Compound & Space group & Case & Functional & Change in the relaxation volume on pairing [Å³] & Largest displacement of a host atom [Å] & Bader charge of C [e] & Shortest C-Cu distance [Å] \\
\hline
Cu & Fm-3m & C-C pair (interstitial C), 108-site supercell, 3.79 Å apart, sharing 1 host neighbour, each C beside 6 Cu & DFT-r2SCAN & 0.1 & 0.21 & -0.95 & 1.88 \\